DFT results

| crystal | space group | case | theory | remark | result |
|---|---|---|---|---|---|
| MoTe2 | - | ultrathin sheet | GGA-PBEsol | - | calculated band gap Eg 1.21 eV |
| SnGeO4 | Cmmm | - | PW91 | doubtful: it includes the strain energy of another functional's geometry | formation enthalpy -1.46 eV per atom |
| NiAgAl2(11-20) surface | #166 | 8.4 Å slab | GGA-PBEsol | - | mean nearest-neighbour distance 2.492 Å; z_max − z_min of the slab's atomic positions 7.216 Å; shortest interatomic distance 2.325 Å |
| CuO | P42/mmc | (101) surface, 10.2 Å film | GGA-PBEsol | - | calculated band gap Eg 0.00 eV |
| Be5Zr | P6/mmm | neutral Zr vacancy, 54-atom cell | r²SCAN | - | mean outward displacement of first-shell atoms from the defect site -0.030 Å; maximum change in position of a host atom 0.236 Å |
| ordered Sn0.75Si0.25O2 | #65 | V(O)× defect (next to 1 Si), 24-atom simulation cell | GGA-PBEsol | - | calculated widest band gap in the vicinity of the Fermi level 1.955 eV; calculated energy gap between occupied and unoccupied states 1.955 eV |
| CoNiB2(100) surface | #12 | 7.2 Å slab | GGA-PBE | doubtful: it includes the strain energy of another functional's geometry | γ_surf 2.16 J/m^2 |
| TaMoS2Te2 | #8 | - | PBE+D3(BJ) | - | lattice parameter a 26.81 Å; cell length b 3.321 Å; c-axis length 5.916 Å; calculated density 7.701 g/cm^3; mean nearest-neighbour distance 2.529 Å; interaxial angle β in the conventional cell 102.5 ° |
| alpha-Ga2O3 | R-3c | (0001) surface, 6.7 Å film | revPBE | doubtful: it includes the strain energy of another functional's geometry | γ_surf 1.11 J/m^2 |
| antifluorite K2Se | - | Cu(i)× defect, in the selenium-rich limit, using a cell of 24 atoms | LDA | - | defect formation enthalpy ΔHf 2.63 eV |
| body-centered cubic Mo(001) surface | - | 4.7 Å slab | GGA-PBE | - | DOS within ~0.2 eV of EF 2.197 states/eV per atom |
| GaPO4(100) surface | #82 | 9.9 Å slab | GGA-PBEsol | - | E_vac − E_VBM 8.52 eV |